The (101) facet of Th2N2Te in I4/mmm (Th termination above N, from the bulk band edges) was studied in r²SCAN, where its electron affinity (EA) equals 1.02 eV.
Within HSE06, the B_Be-V_O associate in wurtzite BeO in P63mc (remark: B_Be–v_O(-5) can rearrange into a lower defect; B_Be–v_O(-5) is lower with its parts further apart; some electrons of B_Be–v_O(-5) may be the host's own; B_Be–v_O(-5) may not be converged; B_Be–v_O can rearrange into a lower defect) is found to have an Eb (B_Be^{3-} + V_O^{2-} -> (B_Be-V_O)^{5-}, positive = bound) of 0.57 eV.
hexagonal GeSb2Te4 in R-3m was studied in r2SCAN+rVV10, where its D(EF) with spin-orbit interaction equals 0.001 per eV per atom.
Within r2SCAN+rVV10, InSiTe in R-3m is found to have a calculated energy band gap of an isolated layer of 1.20 eV and a calculated monolayer band gap with spin-orbit coupling of 0.91 eV.
The C_O-C_O associate in monoclinic ZrO2 was studied in HSE06 (remark: a level of C_O–C_O may be missing), where its metastable acceptor ionization energy (0/−) equals 4.09 eV, its metastable (0/−) charge transition level below the CBM equals 1.12 eV, its metastable (−/2−) charge transition level above the VBM equals 4.08 eV, its metastable (−/2−) charge transition level below the CBM equals 1.13 eV, its metastable (3−/4−) charge transition level above the VBM equals 3.57 eV and its metastable (3−/4−) charge transition level below the CBM equals 1.64 eV.
Within r2SCAN+rVV10, ZrTe2 in R-3m is found to have an energy cost of exfoliation per unit area (ΔE_exf) of 17.8 meV/Å², a per-atom exfoliation energy of 82 meV per atom, an exfoliation energy for a more favorable stacking order of 21.3 meV/Å², a single-layer electronic density of states at the Fermi energy of 0.21 per eV per atom and a VB–CB overlap (monolayer) of 0.17 eV.
Within r2SCAN+U, the (0001) facet of Cr2(SO4)3 in R-3 (Cr termination above 3 O, from the bulk band edges) is found to have an E_vac − E_VBM of 8.03 eV.
Ti vacancy in La2MgTiO6 in P21/c (in the growth that favours it most) was studied in r2SCAN with HSE06 band edges (remark: further charges may be stable), where its energy of defect formation with the Fermi level at the gap centre equals 2.34 eV.
Within r2SCAN with HSE06 band edges, Cl_O in K4(H2P2O7)2·H2O in C2/c (site 4e at 0 0.5 0.25, in the growth that favours it most) is found to have a formation energy at the VBM for charge state +1 of -2.28 eV and a formation energy at the VBM for charge state -1 of 6.01 eV.
Within HSE06, the (110) facet of ZnBeS2 in Pna21 (BeS termination above BeS, from the bulk band edges) is found to have an E_vac − E_VBM of 7.00 eV.
Silicon-vacancy-assisted migration of silicon-site arsenic in TiSi2 in Fddd (C54) was studied in r²SCAN, where its E_mig along [3 -1 0] equals 0.84 eV, its energy of the highest saddle point for an impurity jump equals 0.83 eV and its upper bound to the energy barrier for migration in three dimensions equals 0.94 eV.
Within r²SCAN, the (101) facet of CaMgAg in Pnma (CaAg termination above Ca) is found to have a specific surface energy of 0.70 J/m2.